First-principles data

1. hydroxylated wurtzite ZnO(0001), with 5.6 bridging OH per nm², surface Zn atom (bonded to 4 O; 1.2 Å below the adsorbate-free surface's top heavy atom; one of 3 alike) beside the adsorbed product of the step O-H* + GaEt3 → O-GaEt2* + C2H6, coverage 0.92 per nm²: r2SCAN ΔSCF on r2SCAN+rVV10 geometries (remark: its lab check passed, but had no case like this; the slab has an unscreened polarization field; the slab's own field lowers the top's lines by roughly 0.2 eV against the substrate's; the product may have lower forms) ΔBE(Zn 2p3/2) vs. the substrate peak 0.57 eV, initial-state Zn 2p3/2 chemical shift referenced to the substrate signal 0.36 eV
2. bare amorphous InGaZnO4, surface Zn atom (bonded to 3 O, and to N of the adsorbate; 1.6 Å below the adsorbate-free surface's top heavy atom) beside intact adsorbed Sn(NMe2)4, coverage 0.86 per nm²: PBEsol ΔSCF on r2SCAN+rVV10 geometries (remark: its lab check passed, but had no case like this; one small patch, and a learned potential made the glass) ΔBE(Zn 2p3/2) vs. the substrate peak 0.29 eV